rock-salt InP, -0.75% uniaxial strain along [111]
functional: r2SCAN-L
density of states within about 0.2 eV of the Fermi energy: 0.537 states/eV per atom
average electron speed at the Fermi level: 6.579 10⁵ m/s
E(ε) − E(0): 0.369 meV/atom
uniaxial stress (tension positive): -0.694 GPa

cubic AlInNi (F-43m)
functional: r²SCAN
volume per atom: 17.2 Å³ per atom

YHfPt4Ge2 (P-6m2)
functional: GGA-PBEsol
remark: without LO-TO splitting
highest Γ-point phonon frequency: 203 cm^-1

monoclinic Sc2Se3 (P2_1/m)
functional: GGA-PBEsol
softest optical mode frequency at q = 0 (negative if unstable): 64.11 cm^-1

rhombohedral Ge3Si5 (R3m)
functional: optPBE-vdW
calculated energy gap: 0.57 eV

trigonal Ga3Hg3I3SeTe2 (P31m)
functional: GLLB-SC
orientationally averaged effective hole mass (harmonic average): 0.354 mₑ

monoclinic GaMg2Si (C2)
functional: HSE
calculated energy gap: 0.00 eV

trigonal CrN3NbW (P3m1)
functional: GGA-PBEsol
remark: not the ground state; doubtful
volume per atom: 9.6 Å³ per atom